DFT results

The etch step (*O)3Si(OH) + H2O(g) + H2O(g) → (*O)2Si(OH)2 + *OH + H2O(g) (H2O breaking the Si-O back bond, with a second H2O as the proton's relay) on α-cristobalite SiO2(101) with 4.9 NH2 per nm² (1.63 nm² cell) was studied in HSE06-D3(BJ)//r2SCAN+rVV10 (remark: not checked against measurements; a better way to the gas may need less; the surface is metastable, as it has a lower form), where its energy required to desorb the volatile reaction product equals 0.33 eV.

Within PBEsol, bulk diffusion of Co in Ir (remark: the same calculation in r2SCAN missed its lab check) is found to have a migration energy of the Co–vacancy pair on Ir sites of 2.45 eV.

Within DD-RSH-CAM, Sc on Hf's site in HfO2 (P42/nmc) (remark: less sure for a partly filled d or f shell; this method missed its lab check) is found to have a (−1/+1) charge transition level above the VBM of 2.23 eV and a (−1/+1) charge transition level below the CBM of 5.12 eV.

A C atom (in C2H6N; bonded to 3 H and N; one of 2 alike) of the adsorbed product of the step SiH(NMe2)3 → SiH(NMe2)2* + NMe2* on ZnO(10-10) (wurtzite, clean surface) (θ = 0.75 nm⁻²) was studied in r2SCAN+rVV10 (remark: the product may have lower forms), where its distance from C to its nearest bonded H neighbour equals 1.09 angstrom, its length of the longest carbon–hydrogen bond equals 1.10 angstrom, its r(C-N) equals 1.46 angstrom and its z − z(top heavy atom of the adsorbate-free surface) equals 2.4 angstrom.

Within r2SCAN ΔSCF on HSE06 geometries, an N atom (bonded to 2 Al at 1.83 to 1.84 Å and 2 Ga at 1.91 to 2.20 Å; 2.5 Å from the defect's centre; 1.5 Å into the Al0.25Ga0.75N from the interface at the N face (000-1) of Al0.25Ga0.75N) at an N vacancy (charge -1; 3.3 Å into the Al0.25Ga0.75N from the interface at the N face (000-1) of Al0.25Ga0.75N) in a stack of Si3N4 on the polar faces of Al0.25Ga0.75N (remark: atoms' shifts narrowly missed their lab check; one small model of the interface) is found to have a N 1s binding energy shift referenced to the average in the interior of defect-free Al0.25Ga0.75N of -1.37 eV.

Within rev-vdW-DF2//r2SCAN+rVV10, the reaction F(g) → F(surface) on bare Au(100) following fluorine adsorption, 17.8 × 10¹⁴ cm⁻² F added (surface area of 1.34 nm² per cell) (remark: r2SCAN+rVV10 missed its lab check; a rebuilt layer, which a real surface needn't reach) is found to have a mean reaction energy between zero coverage and this coverage of -2.81 eV.

Within PBEsol, the band of the Ge-Si stretch of SiH bonded to two Cl and Ge (one mode per cell) at the reacting site after the step SiH2Cl2(g) → SiHCl2* + H* (at the two atoms of one dimer (bare Ge and bare Ge)) on Si(001)-2×1 surface without adsorbates (in-plane cell area of 2.4 nm²) (remark: the product may have lower forms) is found to have a mean length of the bonds involved in the stretch of 2.367 angstrom.

BeSe (F-43m) (in tension along [111], other stresses relaxed) was studied in r²SCAN, where its lateral strain ε_lat parallel to [1-10] at 1% axial extension equals -0.2 %, its lateral strain ε_lat parallel to [1-10] at 2.5% axial extension equals -0.4 %, its lateral strain ε_lat parallel to [1-10] at 5% axial extension equals -0.7 %, its lateral strain ε_lat parallel to [1-10] at 7.5% axial extension equals -1.0 %, its lateral strain ε_lat parallel to [1-10] at 10% axial extension equals -1.2 % and its lateral strain ε_lat parallel to [1-10] at 12.5% axial extension equals -1.3 %.

Within HSEsol, Mg_Ga–Ge_Ga in β-Ga2O3 (most stable configuration of each charge state) (remark: the supercell may bias an open shell's anisotropy; not checked against measurements) is found to have a dE_f/dε_∥ ((001) biaxial strain, tension positive, charge state +1, EF = E_VBM) of -125 meV/% and a strain coefficient of the formation energy for uniaxial stress along [100], tension positive, charge state q = +1, EF = VBM of -62 meV/%.

Within HSE06 ΔSCF on r2SCAN+rVV10 geometries, a Ti atom (in Cl3Ti; bonded to 3 Cl, and to 2 N of the surface) of the adsorbed product of the step N-H* + TiCl4 → N-TiCl3* + HCl on AlN(10-10), with one NH2 on each top Al and one H on each top N (coverage 1.08 per nm²) (remark: not checked against measurements; the product may have lower forms; less sure for a transition metal in a compound) is found to have a Ti 2p3/2 BE shift from Ti with 4 bonded Cl neighbors in TiCl4 vapor of -5.34 eV.

Within r2SCAN-D4//ωB97X-D3(BJ), WF6⁻ formation by DEA to WF6·THF with loss of THF in the gas phase (thf: tetrahydrofuran) (remark: not checked against measurements) is found to have a 0 K thermochemical limit for the reaction of -2.42 eV.

Within optB88-vdW//rev-vdW-DF2, the reaction CH3C* → CH2C* + H* on Si/Ti-terminated Ti5Si3(0001) (remark: not checked against measurements; the program warned about an electronic state; an adsorbed atom has sunk below the surface) is found to have an energy of reaction with all species adsorbed separately of -0.83 eV.

the dissociation of adsorbed CH3CH(CH3)OH into adsorbed CH3C(CH3)OH and H on F-precovered Ru(0001) (11.8 F atoms per nm²) (in-plane cell area 1.02 nm²) was studied in r2SCAN+rVV10//rev-vdW-DF2 (remark: the same calculation in rev-vdW-DF2 missed its lab check on clean surfaces' barriers; the barrier may be too high, as the path starts above the reactants' lowest state; the barrier may be too low, as DFT didn't follow the whole path; any barrier to entering the layer is left out), where its transition-state energy relative to the gas-phase reactant equals -0.43 eV.

The 84 O atoms in amorphous In-Ga-Zn oxide (In:Ga:Zn = 1:1:4) (defect-free, quenched sample 6) was studied in HSE06 on r2SCAN geometries (remark: such values missed their lab check; a learned potential made the glass), where its ¹⁷O C_Q magnitude averaged over all sites equals 3.14 MHz, its average absolute nuclear quadrupole coupling constant (C_Q) of ¹⁷O for the 25 sites with 3-fold metal coordination equals 4.61 MHz and its average absolute nuclear quadrupole coupling constant (C_Q) of ¹⁷O for the 59 sites with 4-fold metal coordination equals 2.51 MHz.

An ordered monolayer of the silanetriol C10H7F17O3Si (O-H* + R-Si(OH)3 → O-Si(OH)2R* + H2O, R = 1H,1H,2H,2H-perfluorodecyl) on 4H-SiC(0001):OH, with a 1:1 ratio of OH to top-layer Si atoms (2-molecule cell, 3.49 molecules/nm²) was studied in r2SCAN+rVV10 on rev-vdW-DF2 geometries (remark: not checked against measurements; on the hexagonally stacked one of this polytype's two terraces; the silanes aren't cross-linked), where its energy change per molecule on reaction of the gas with the uncoated surface (negative if energy is released) equals -1.31 eV.

Within PBEsol ΔSCF on r2SCAN+rVV10 geometries, an O atom (bonded to H and C; donating an H bond to O) of intact adsorbed acetic acid on bare Cu2O(111) (coverage 0.81 per nm²) (remark: not checked against measurements; another termination may be more stable; the surface is metastable, as it has a lower form; includes a rearrangement of the slab; less sure, as electrons probably drifted into a level that the hole pulls down) is found to have an O 1s binding energy shift relative to O bonded to H and C in gas-phase AcOH of -1.60 eV.